DFT results

SCAN gives Hg2SSe (#8) (remark: doubtful: it includes the strain energy of another functional's geometry) a formation enthalpy of -0.2 eV per atom. PBE+D3(BJ) gives ClLiO2S2 (#44) a formation enthalpy of 0.1 eV per atom. GGA-PBE predicts that CoCuSn2Zr2 (#156) has a formation enthalpy of -0.4 eV per atom. GGA-PBE gives cubic Laves phase HfNi2 a formation enthalpy of -0.5 eV per atom. PW91 gives SSeZn2 (#156) (remark: doubtful: it includes the strain energy of another functional's geometry) a formation enthalpy of -0.8 eV per atom. PET-OMat-S (machine-learned potential) gives CoMnNi3Pd3 (#99) a formation enthalpy of 0.0 eV per atom. r²SCAN+rVV10 gives NbSbTe4 (#187) (remark: doubtful: it includes the strain energy of another functional's geometry) a formation enthalpy of -0.2 eV per atom. GGA-PBE predicts that BiO3Ru (#160) has a formation enthalpy of -0.8 eV per atom.